Computed values

| formula | symmetry | case | method | result |
|---|---|---|---|---|
| monoclinic Ga₄BAs₃Sb₂ | Cm | - | MACE-MPA-0 (machine-learned potential) | formation energy -0.11 eV/atom |
| Co3NiAl6 | Amm2 | on the lattice of Ru3NiAl6 | HSE06 | calculated band gap 0.00 eV |